First-principles data

La4Ir3Ga in Pmm2, #25, iridium-193 Mössbauer spectra; r2SCAN; mean isomer shift against Ir metal 2.17 mm/s
Hf2Ir5Ge in Pbam, #55, iridium-193 Mössbauer spectra; r2SCAN; mean isomer shift against Ir metal 0.05 mm/s
Y2Ir4GaSn3 in P-4m2, #115, iridium-193 Mössbauer spectra; r2SCAN; mean isomer shift against Ir metal -0.16 mm/s
Ca3Ir4Si4 in Immm, #71, iridium-193 Mössbauer spectra; r2SCAN; mean isomer shift against Ir metal 0.74 mm/s
Y2MnIr3P4 in P-4m2, #115, iridium-193 Mössbauer spectra; r2SCAN; mean isomer shift against Ir metal 0.30 mm/s
TiIr3Al2 in P4/mmm, #123, iridium-193 Mössbauer spectra; r2SCAN; mean isomer shift against Ir metal 0.25 mm/s
ScHf2Ir9 in P4/mmm, #123, iridium-193 Mössbauer spectra; r2SCAN; mean isomer shift against Ir metal 0.59 mm/s